Calculated properties

DFT-LDA gives CaRu2Al3 (space group #123) an average volume per atom of 15.8 Å3/atom. GGA-PBEsol gives Ta3Cr (space group #223) (constrained to the Mo3Cr lattice) (remark: doubtful: two programs disagree under PBEsol) a largest local spin magnetic moment μ_spin of 0.061 μB.